Cd4SSeTe2 in P3m1 by PET-OMAD-S (machine-learned potential) => bulk modulus 46 GPa
CaScCuTe3 in #63 by PET-OMAD-S (machine-learned potential) => bulk modulus 44 GPa
SmOsGe3 in I4mm by PET-OMat-S (machine-learned potential) => bulk modulus 101 GPa
InSnF5 in #71 by GGA-PBEsol => bulk modulus 29 GPa